Calculations on the reaction O-H* + Mo(NMe2)4 → O-Mo(NMe2)3* + HNMe2 (Mo(NMe2)4 = tetrakis(dimethylamido)molybdenum) on methylated amorphous SiO2 as a model for SiOCH, with 2.8 Si–CH3 nm⁻² and 1.4 OH nm⁻² (1.45 nm² surface unit cell) with r2SCAN+rVV10 (remark: not checked against measurements; its electronic state is in doubt; one patch of a glass that a learned potential made; the slab may have a lower form) yield a final-state energy with products adsorbed, relative to reactants at infinite separation of -1.35 eV and a byproduct desorption energy, E_des of 0.63 eV.
With ωB97M-V//r2SCAN+rVV10, we obtain for the reaction O-H* + Ru(EtCp)2 → O-Ru(EtCp)* + EtCpH (Ru(EtCp)2 = bis(ethylcyclopentadienyl)ruthenium) at a full inhibitor layer of bis(dimethylamino)dimethylsilane (bound by SiMe2(NMe2)2 + H* → SiC4H12N* + C2H7N; 1.7 per nm²) on amorphous HfO2 with 6.7×10¹⁴ OH/cm² (1.19 nm² surface unit cell) (remark: not checked against measurements; a surface atom is drawn up, over an unknown barrier; one patch of a glass that a learned potential made; the separated products may be too high) a reaction energy from the separated reactants to the separated products of 3.58 eV.
Calculations on an O vacancy with added S near the interface of amorphous HfO2 on amorphous InGaZnO4 (0.8 Å into the amorphous InGaZnO4 from interface 1) with HSE (remark: one site in one model; the glass itself may hold the carrier; the passivant doesn't stay bonded at the defect; includes a wider rearrangement of the stack; this method missed its lab check) yield an Et − Ev (+4/+2), a-InGaZnO4 of 2.30 eV.
Calculations on complex of one Al atom on an Ti site and one Ti vacancy in tetragonal Al3Ti [I4/mmm, #139] (Strukturbericht D0_22) with r²SCAN (remark: not checked against measurements) yield an association energy for Ti vacancy and Al on Ti's site (energy released on pairing) of 0.09 eV.